reaction AlH3(N(CH3)3)* → AlH2(N(CH3)3)* + H* on Al/Ir-terminated IrAl(110) precovered with 2.9 PF3 per nm², 1.02 nm² cell by r2SCAN+rVV10//rev-vdW-DF2 (remark: the same calculation in rev-vdW-DF2 missed its lab check on clean surfaces' barriers) -> transition-state energy referenced to the vapour-phase reactant -3.69 eV, transition-state energy relative to that on the clean surface, both referenced to the gas phase 0.37 eV
magnesium oxide, Li–B defect pair (Li_Mg–B_Mg), charge 0, atom: O with 1 B at 1.40 Å, 4 Mg at 2.17 to 2.47 Å and 1 Li at 2.23 Å, 1.4 Å from the defect by DFT (r2SCAN) -> ground-state q_Bader(O) -1.66 e, O Bader charge variation ΔQ with respect to the perfect lattice 0.01 e
cubic trinickel silicide (space group Pm-3m), sulfur trapped by the nickel vacancy, S next to 11 Ni and 1 Si, one Si atom moved from its own site to a site of Ni by DFT (r2SCAN) -> lowest of the three local vibrational mode energies of S (host atoms fixed) 16 meV, S LVM energy (middle of 3 modes, fixed host) 25 meV, vibrational quantum hν of S in a rigid host (stiffest of three modes) 29 meV
BN in the cubic F-43m structure with 6.25% of the N atoms replaced by C (5.3×10²¹ cm⁻³), periodic array of neutral dopants, at the undoped r2SCAN lattice, no spin-orbit coupling by DFT (r2SCAN) (remark: not checked against measurements; the Fermi level is uncertain) -> Fermi level position below the valence band maximum 0.381 eV, height of the conduction-band minimum (CBM) above the Fermi energy 5.037 eV
amorphous InGaZnO_x (In/Ga/Zn molar ratio 5/1/3), O atom (bonded to 2 In and 2 Zn; 3.48 Å from the defect) at interstitial H (charge -1; as a hydroxyl; nearest metals Ga at 2.3 Å, Zn at 2.4 Å, In at 2.7 Å, Zn at 2.8 Å and In at 2.9 Å) by LAK on r2SCAN geometries (remark: such values missed their lab check; a learned potential made the glass; it may ionize in a larger cell; metals trap two of the electrons, and in HSE06 such forms are almost never as stable as charge +1; includes a lasting rearrangement of the glass) -> ¹⁷O QCC (C_Q) -3.01 MHz
bare Rh(111) surface, N atom (in C2H5N; bonded to 2 C, and to 2 Rh of the surface) of the adsorbed product of the step NMe2* → MeN=CH2* + H* (earlier: NMe2 is adsorbed alone), coverage 1.01 per nm² by r2SCAN+rVV10 (remark: the product may have lower forms) -> N-C bond length (min) 1.44 Å, N-C bond length (max) 1.46 Å, N–Rh(surf) bond length 2.06 Å, height along the surface normal, measured from the adsorbate-free slab's topmost heavy atom 1.7 Å
cubic ordered ZnSe0.25S0.75 (space group P-43m), Ru replacing Zn, an ordered alloy by r2SCAN with HSE06 band edges -> most positive stable charge state 2 e, minimum stable charge state -1 e
monoclinic zirconia (space group P2_1/c), Y–C defect pair (Y_Zr–C_O), charge 0, spin 1/2, on the O site with 3 Zr at a mean 2.09 Å, about C1 symmetry, nucleus: C with 1 O at 1.44 Å, 2 Zr at 2.15 to 2.25 Å and 1 Y at 2.87 Å, part of the defect and with the most spin by hybrid DFT (HSE06) -> carbon-13 contact hyperfine coupling 74.4 MHz, axial component b of the carbon-13 hyperfine tensor (A∥ = a + 2b) 62.1 MHz, net spin within the atom's Voronoi cell 0.704 electrons, PAW-sphere s spin population of the atom 0.022 electrons, p-projected spin magnetization within the atom's PAW sphere 0.336 electrons
amorphous In-Zn oxide (In:Zn = 5:1), H atom (neighbours In at 1.89 Å (which has 5 O), In at 1.98 Å (5 O), In at 2.00 Å (5 O); nearest O at 2.39 and 2.39 Å) at an O vacancy with one H 4.1 Å away (charge +1; as H on metal; the missing O was bonded to 4 In; the metals nearest to the vacant site are In at 2.2 Å, In at 2.3 Å, In at 2.5 Å, In at 2.7 Å and Zn at 2.9 Å) by DFT (r2SCAN) (remark: such values missed their lab check, which had only other elements; a learned potential made the glass) -> quadrupolar coupling C_Q(²H) -0.043 MHz, η (EFG) 0.41
free-standing (100) slab of polar orthorhombic (Pca21) Hf0.5Zr0.5O2 with 6 cation layers, polar axis c, Hf and Zr in alternate planes, with 1 × (3 O replaced by 2 N) on each face per 26 Å² cell by LDA on r2SCAN+rVV10 geometries (remark: not checked against measurements) -> ΔE_vac (P+ surface minus P− surface) -0.13 eV
adsorbed NiI2 on Al-terminated Ni2Al3(10-11) by detailed balance with unit sticking on rev-vdW-DF2 (remark: this method missed its lab check on binding energies) -> log10 of the desorption rate constant in s⁻¹ at 200 °C -41.5, log10 of the desorption rate constant in s⁻¹ at 300 °C -31.2, log10 of the desorption rate constant in s⁻¹ at 400 °C -24.1
(10-14) CoCl2 with one additional CoCl2 unit, reaction Co* + 2 Cl* + 2 CH3CN(g) → CoCl2(CH3CN)2(g) at the added Co atom (originally bonded to 4 Cl), 1.49 nm² cell by RPBE//r2SCAN+rVV10 (remark: not checked against measurements; its electronic state is in doubt) -> overall energy of reaction per atom etched -0.95 eV
Ga dangling bond backed by two As atoms and one O atom near the Al2O3 interface with the cation-terminated (001) face of In0.5Ga0.5As, 0.5 Å into the In0.5Ga0.5As from interface 1, the upper cation-terminated (001) face of In0.5Ga0.5As against Al2O3, total charge 0, reaction: Ga-H + HF → Ga-F + H2 by HISS + transition-state theory with a kT/h prefactor (remark: one path at one site in one model; not checked against measurements) -> log10 of the ZPE-corrected forward rate constant in s⁻¹ at 125 °C 7.7, log10 of the ZPE-corrected forward rate constant in s⁻¹ at 400 °C 10.0, log10 of the ZPE-corrected reverse rate constant in s⁻¹ at 125 °C -0.3, log10 of the ZPE-corrected reverse rate constant in s⁻¹ at 400 °C 5.3
OH-terminated α-cristobalite SiO2(101) bearing 4.9 single Si–OH groups per square nanometer, C atom (in C5H5Ni; bonded to H, 2 C and Ni; one of 5 alike) of the adsorbed product of the step O-H* + NiCp2 → O-Ni(C5H5)* + CpH, coverage 0.61 per nm² by PBEsol ΔSCF on r2SCAN+rVV10 geometries (remark: not checked against measurements; the product may have lower forms) -> C 1s binding energy shift relative to C bonded to 4 H in gas-phase CH4 -0.10 eV
monoclinic gallium oxide, Li–Al defect pair (Li_Ga–Al_Ga), charge -1, spin 1/2, on the Ga site with 4 O at a mean 1.84 Å and the Ga site with 6 O at a mean 2.00 Å, about C1 symmetry, nucleus: O with 2 Ga at 1.78 to 1.84 Å and 1 Li at 1.83 Å, 2.94 Å from the atom with the most spin by PBEsol on HSE06 geometries -> isotropic hyperfine interaction with the oxygen-17 nucleus -5.61 MHz, ¹⁷O dipolar hyperfine coupling T (A∥ = a_iso + 2T) -16.1 MHz, quadrupolar coupling constant χ of oxygen-17 -4.98 MHz, net spin within the atom's Voronoi cell 0.107 electrons
cubic ruthenium (space group Fm-3m), under a constant hydrostatic pressure of 8 GPa, in tension along [100], other stresses relaxed, stress and strain counted from the hydrostatic state by DFT (r2SCAN) -> lowest normal-mode frequency of a small supercell at tensile strain ε = 7.5% (centre-of-mass translations omitted, negative for an unstable mode) 0.44 THz